## Ba<sub>2</sub>Ir<sub>2</sub>Ge (space group Immm, #71)
r2SCAN results
magnetic moment: 0.00 μB per atom

## Mn3Sn (space group Cmcm)
r2SCAN results
remark: the magnetic order is undecided
magnetic moment: 0.00 μB per atom

## Mn4Si7 (space group P-4c2)
r2SCAN results
magnetic moment: 0.00 μB per atom

## ZnGaF<sub>5</sub> (space group P-1, #2)
r2SCAN results
magnetic moment: 0.00 μB per atom